| compound | space group | system | theory | WF [eV] |
|---|---|---|---|---|
| Ag3GeTe4 | I-42m | (102) surface | r2SCAN+rVV10 | 5.09 |
| Sc2WC2 | C2/c | (131) surface | r²SCAN | 3.52 |
| Th5SiS4 | Immm | (105) face | r²SCAN | 2.60 |
| ErIrGe | Pnma | (101) face | r²SCAN | 3.16 |